DFT results

| Formula | Symmetry | Case | Theory | Remark | Isotropic component of the ⁹¹Zr hyperfine tensor [MHz] |
|---|---|---|---|---|---|
| monoclinic ZrO2 | P21/c | Ga on Zr's site next to Nb on Zr's site, charge +1, spin 1/2, about C1 symmetry, nucleus: Zr with 7 O at 2.04 to 2.31 Å, 2.31 Å from the atom with the most spin | DD-PBE0 on HSE06 geometries | a lower, rearranged state exists; the isotropic part is numerically unsure by about 3 MHz; the isotropic part lacks core polarization | 9.31 |